According to r²SCAN, the (11-20) surface of Hf2CSe in P63/mmc (8.5 Å film) has a ⟨dNN⟩ of 2.344 Å, a vertical distance between the film's topmost and bottommost nuclei of 7.567 Å and a shortest interatomic contact of 2.172 Å.